1. In4GaAlAs6 (Cm), -1.6% biaxial strain in the (001) plane: r²SCAN energy relative to the unstrained cell 5.672 meV/atom, mean in-plane stress, positive in tension -2.145 GPa
2. CuNiLa₂Ge₂ (P6̄m2, no. 187), (0001)-plane biaxial strain: -1%: MACE-MPA-0 (machine-learned potential) energy relative to the unstrained cell 1.671 meV/atom, mean in-plane stress, positive in tension -1.238 GPa